First-principles data

r2SCAN+rVV10 gives an inhibitor layer of dichlorodimethylsilane (bound by SiMe2Cl2 → SiC2H6Cl* + Cl*) on bare (111) face of copper (1.48 nm² cell) (remark: this method missed its lab check on layers' densities and losses; this layer may not form) a reaction energy per added molecule (from 0 to 0.7 per nm²) of -1.19 eV. r2SCAN+rVV10 gives the reaction CoCp2 → C10H9Co* + H* (by C-H scission, with the H going to the surface's N; CoCp2 = bis(cyclopentadienyl)cobalt) on TiN(100) (clean surface) (1.16 nm² cell) a H-N distance at the transition state (a bond that the reaction forms) of 1.26 Å, a C-H distance at the transition state (a bond that the reaction breaks) of 1.51 Å and a lower bound on the transition state's imaginary frequency of 1244 cm-1. RPBE//r2SCAN+rVV10 predicts that WF6 adsorbed on bare W(110) (1.13 nm² cell) (remark: not checked against measurements; a lower, reacted state exists) has a molecular adsorption energy (negative if bound) of -0.38 eV. r2SCAN+rVV10 gives the reaction C2H5O* → C2H4O + H* at a full inhibitor layer of ethanol (bound by EtOH → C2H5O* + ½ H2; 5.9 per nm²) on bare Mo(110) (1.54 nm² cell) (remark: this method missed its lab check on layers' densities and losses) a largest barrier from a minimum on the path itself of 0.73 eV and a desorption energy of the gaseous product of 1.76 eV. transition-state theory on ωB97M-V//r2SCAN+rVV10 gives the reaction O-[C3H9Si]* + HfI4 → O-HfI3* + [C3H9Si]I at a full inhibitor layer of (dimethylamino)trimethylsilane (bound by SiMe3(NMe2) + H* → SiC3H9* + C2H7N; 2.5 per nm²), less one molecule per cell, on a-HfO2 slab with 6.7 surface OH per nm² (1.19 nm² cell, gas at 10 Pa) (remark: not checked against measurements; one patch of a glass that a learned potential made; with estimated vibrations) a log10 of the net rate per site in s⁻¹, ignoring competing reactions (350 °C) of 0.0. transition-state theory on optB88-vdW//r2SCAN+rVV10 gives the reaction [C4H9S]* + Ru(EtCp)2 → EtCp* + [C4H9S]Ru(EtCp) (Ru(EtCp)2 = bis(ethylcyclopentadienyl)ruthenium) at a full inhibitor layer of butanethiol (bound by BuSH → C4H9S* + H*; 0.7 per nm²) on dried amorphous SiO2, with strained, exposed Si and 1.4 free OH per nm² (1.45 nm² cell, gas at 10 Pa) (remark: not checked against measurements; from a constrained structure, not a true saddle; one patch of a glass that a learned potential made; the slab has a lower form; with estimated vibrations) a log10 of the rate constant of the reaction from the adsorbed state in s⁻¹ (250 °C) of -17.3. transition-state theory on rev-vdW-DF2//r2SCAN+rVV10 gives bis(tert-butylimido)bis(dimethylamido)molybdenum adsorbed on disordered RuO2 layer on Ru(0001), with 3.8 OH per nm² (a model of ruthenium's native oxide) (1.57 nm² cell, gas at 10 Pa) (remark: not checked against measurements; includes a change of the surface's moments; its electronic state is in doubt; one patch of a glass that a learned potential made) a log10 of the equilibrium fractional coverage by the intact molecule, ignoring reactions (250 °C) of 0.0. rev-vdW-DF2//r2SCAN+rVV10 gives the reaction MoO2(acac)2 → C10H13MoO6* + H* (by C-H scission; MoO2(acac)2 = bis(acetylacetonato)dioxomolybdenum) on bare (111) face of platinum (1.67 nm² cell) (remark: not checked against measurements; its electronic state is in doubt) a reaction energy (from the separated reactants to the adsorbed products) of -2.01 eV. r2SCAN+rVV10 predicts that the reaction NiCp2 → C10H9Ni* + H* (by C-H scission; NiCp2 = bis(cyclopentadienyl)nickel) at a full inhibitor layer of (dimethylamino)trimethylsilane (bound by SiMe3(NMe2) → SiC5H14N* + ½ H2; 1.9 per nm²), less one molecule per cell, on bare Ru(0001) (1.57 nm² cell) (remark: not checked against measurements; a higher saddle may lie on the way) has a transition-state energy (relative to the separated reactants) of -2.35 eV, an activation barrier (from the adsorbed state) of 1.24 eV and a shift of the transition-state energy by the inhibitor (inhibited less uninhibited surface, each at its best site) of 1.39 eV. transition-state theory on HSE06-D3(BJ)//r2SCAN+rVV10 gives the reaction Si-H* + MoOCl4 → Si-MoOCl3* + HCl on Si(110), with one H on each top Si atom (1.25 nm² cell, gas at 10 Pa) (remark: r2SCAN+rVV10 missed its lab check on sticking probabilities; a lower path may exist; a spin crossing wasn't calculated; an electron probably moves on adsorption; its electronic state is in doubt) a log10 of the net rate per site in s⁻¹, ignoring competing reactions (150 °C) of -2.5, a log10 of the net rate per site in s⁻¹, ignoring competing reactions (250 °C) of -1.5, a log10 of the net rate per site in s⁻¹, ignoring competing reactions (350 °C) of -0.8 and a log10 of the net rate per site in s⁻¹, ignoring competing reactions (450 °C) of -0.2. transition-state theory on optB88-vdW//r2SCAN+rVV10 predicts that HfCl4 adsorbed on a full inhibitor layer of (dimethylamino)trimethylsilane (bound by SiMe3(NMe2) + H* → SiC3H9* + C2H7N; 3.3 per nm²), less one molecule per cell, on Si0.5Ge0.5(100) with OH on the Si end and H on the Ge end of each dimer, placed on alternate sides of the row (1.22 nm² cell, gas at 10 Pa) (remark: not checked against measurements; one random arrangement of the alloy; with estimated vibrations) has a log10 of the equilibrium fractional coverage by the intact molecule, ignoring reactions (250 °C) of -2.8. rev-vdW-DF2//r2SCAN+rVV10 predicts that the reaction SiMe2(NMe2)2 → C6H17N2Si* + H* (by C-H scission, with the H going to the surface's N; SiMe2(NMe2)2 = bis(dimethylamino)dimethylsilane) on distorted bare cubic TaN(100) surface (1.54 nm² cell) (remark: r2SCAN+rVV10 missed its lab check on barriers; a structure isn't fully relaxed; its electronic state is in doubt; the ideal slab's distortion is peculiar to this cell) has an activation barrier (from the adsorbed state) of 0.84 eV and a transition-state energy (relative to the separated reactants) of -1.21 eV.